Calculated properties

crystal & space group & case & functional & remark & surface energy σ [J/m2] \\
\hline
InCu$_4$Au$_4$ (100) surface & I4/m, no. 87 & t$_{film}$ = 4.0 Å & HSE06 & doubtful: it includes the strain energy of another functional's geometry & 1.14 \\
Mg$_2$STe (11$\bar{2}$0) surface & R3m, no. 160 & t$_{film}$ = 10.6 Å & WC & doubtful: it includes the strain energy of another functional's geometry & 0.41 \\
GaPdPr (010) surface & Pnma, no. 62 & t$_{film}$ = 4.5 Å & PBEsol & - & 1.32 \\
beta-SnTe (11$\bar{2}$0) surface & - & t$_{film}$ = 4.4 Å & PBEsol & - & 0.26 \\
Cu$_3$PdPt$_2$ (110) surface & P4/mmm, no. 123 & t$_{film}$ = 5.8 Å & r2SCAN & - & 1.92 \\
Sn$_2$In$_4$Au$_3$ (100) surface & I$\bar{4}$m2, no. 119 & t$_{film}$ = 7.0 Å & HSEsol & doubtful: it includes the strain energy of another functional's geometry & 0.75 \\
CoRhHfSc (110) surface & F$\bar{4}$3m, no. 216 & t$_{film}$ = 8.9 Å & r2SCAN & - & 1.89 \\
Ca$_2$NH (11$\bar{2}$0) surface & R$\bar{3}$m, no. 166 & t$_{film}$ = 14.1 Å & HSE06 & - & 1.23 \\
AuCo$_2$Hf$_2$ (101) surface & P4/mbm, no. 127 & t$_{film}$ = 10.2 Å & r2SCAN & - & 2.08 \\
TiSiC$_2$ (11$\bar{2}$0) surface & P3m1, no. 156 & t$_{film}$ = 4.9 Å & PBEsol & - & 2.23 \\
GaAuMg$_2$Se$_4$ (100) surface & I$\bar{4}$2m, no. 121 & t$_{film}$ = 8.9 Å & PBEsol & - & 0.62 \\
In$_4$AuPdSr$_2$ (010) surface & Amm2, no. 38 & t$_{film}$ = 6.8 Å & PBEsol & - & 0.91 \\
AlGaNAs (100) surface & Pmn2$_1$, no. 31 & t$_{film}$ = 5.2 Å & r2SCAN+D4 & - & 1.07 \\
Rh$_3$MnSc$_2$ (100) surface & Cmmm, no. 65 & t$_{film}$ = 8.7 Å & HSE06 & doubtful: it includes the strain energy of another functional's geometry & 1.88 \\
Pt4Cu & R-3m & (10-11) surface, 7.1 Å film & PET-OMat-S (machine-learned potential) & - & 1.86 \\
BaMgAu & P4/nmm & (100) surface, 13.4 Å film & vdW-DF3-opt1 & doubtful: it includes the strain energy of another functional's geometry & 0.73 \\
AlCo (11$\bar{2}$0) surface & P3m1, no. 156 & t$_{film}$ = 4.0 Å & EAM (force field) & - & 2.82 \\
NiAs-type IrSb (11$\bar{2}$0) surface & - & t$_{film}$ = 10.0 Å & r2SCAN & - & 1.16 \\
Li2O & Pnma & (001) surface, 8.7 Å film & rev-vdW-DF2 & doubtful: it includes the strain energy of another functional's geometry & 0.78 \\
ZrSi2O6 & C2/c & (001) surface, 10.2 Å film & rigid-ion Morse (force field) & - & 2.19 \\
PtRh$_5$ (110) surface & P4/mmm, no. 123 & t$_{film}$ = 3.8 Å & PET-OMAD-S (machine-learned potential) & - & 2.47 \\
hcp Ru & P63/mmc & (10-11) surface, 4.1 Å film & r2SCAN+D3(BJ)-ATM & - & 3.21 \\
SnCoTcTi (110) surface & F$\bar{4}$3m, no. 216 & t$_{film}$ = 4.3 Å & PBEsol & - & 1.98 \\
FrKI2 & R-3m & (11-20) surface, 13.0 Å film & mBEEF & doubtful: it includes the strain energy of another functional's geometry & 0.18 \\
NbMo & P4/nmm & (100) surface, 9.0 Å film & LDA & doubtful: it includes the strain energy of another functional's geometry & 2.89 \\
LiO (110) surface & Pnma, no. 62 & t$_{film}$ = 7.9 Å & r2SCAN+rVV10 & - & 1.10 \\
perovskite GaYO$_3$ (001) surface & - & t$_{film}$ = 7.9 Å & PET-OMAD-S (machine-learned potential) & - & 1.42 \\
HfMoN2 & Pnma & (100) surface, 13.6 Å film & PET-OMat-S (machine-learned potential) & - & 2.70 \\
TlCl (001) surface & Fm$\bar{3}$m, no. 225 & t$_{film}$ = 19.0 Å & MACE-MPA-0 (machine-learned potential) & - & 0.09 \\
InTi$_5$ (10$\bar{1}$0) surface & P$\bar{6}$2m, no. 189 & t$_{film}$ = 8.7 Å & MACE-MPA-0 (machine-learned potential) & - & 1.89 \\
TlRbS (11$\bar{2}$0) surface & P3m1, no. 156 & t$_{film}$ = 6.4 Å & MACE-MPA-0+D3(BJ) (machine-learned potential) & - & 0.36 \\
Ir$_2$Mo (100) surface & Pnma, no. 62 & t$_{film}$ = 4.8 Å & PBEsol & - & 3.15 \\